DFT results

With HISS, we obtain for manganese aluminum (P4/mmm) a net magnetic moment μ of 1.73 μ_B/atom.
With SCAN+rVV10, we obtain for a two-dimensional crystal of manganese disulphide (P-3m1) (2-layer-thick film) a net magnetic moment μ of 1.00 μ_B/atom.
Calculations on PtCo2Rh3Al6 (Cmmm) with LDA yield a net magnetic moment μ of 0.00 μ_B/atom.
Calculations on a (010)-oriented film of manganese tetraboride (roughly 11 Å in thickness, outermost B sites occupied by Ga) with r²SCAN (remark: doubtful) yield a net magnetic moment μ of 0.02 μ_B/atom.
With HSE06, we obtain for the (110) surface of Cs2AgFeCl6 (Fm-3m) (10.7 Å film) (remark: not the ground state) a net magnetic moment μ of 0.50 μ_B/atom.
With PBEsol, we obtain for a (0 0 1)-oriented surface of orthorhombic VGdO<sub>3</sub> (film thickness 10.5 Å) (remark: not the ground state) a net magnetic moment μ of 1.78 μ_B/atom.
With PBEsol, we obtain for a (0 1 0)-oriented surface of NiPt<sub>6</sub>Co<sub>2</sub> (Fmmm) (film thickness 22.5 Å) a net magnetic moment μ of 0.77 μ_B/atom.
With HSEsol, we obtain for the (110) surface of HfIrCoIn (F-43m) (6.7 Å film) a net magnetic moment μ of 0.24 μ_B/atom.